Computed values

At the r2SCAN+U level, LuMn2O5 [Pbam] shows a calculated Eg^dir of 1.73 eV. At the HSEsol level, Cs2Hg6S7 [P42nm] shows a calculated Eg^dir of 1.17 eV, a calculated SOC-corrected band gap of 1.16 eV, a calculated density of 6.66 g/cm^3 and a signed distance to the hull of all other phases (positive above) of 59 meV atom⁻¹. In experiments on it, the band gap is 1.63 eV (single crystal, direct, undoped), the band gap is 1.64 eV (direct) and the density is 6.94 g/cm³ (tetragonal, calculated from X-ray cell).